α-cristobalite SiO2(101) with 4.9 single silanols per nm², band of the O-H stretch of OH bonded to Si (2 modes per cell) at the reacting site before the step O-H* + Hf(MeCp)2Me(OMe) → O-Hf(MeCp)2(OMe)* + CH4, 1.6 nm² cell
functional: rev-vdW-DF2
⟨d⟩ of the stretching bonds: 0.976 Å

H-passivated Si(111) surface with one H bonded to each top-layer Si, band of the C-H stretch of CH2 bonded to C and N (the higher in wavenumber of 2 such; 3 modes per cell) at the reacting site after the step Si-H* + Hf(NEtMe)4 → Si-Hf(NEtMe)3* + HNEtMe, simulation cell of 1.2 nm²
functional: r²SCAN+rVV10
remark: the product may have lower forms
⟨d⟩ of the stretching bonds: 1.095 Å
Cartesian IFC between the bonded atoms in the bond direction: 29.0 eV/Å²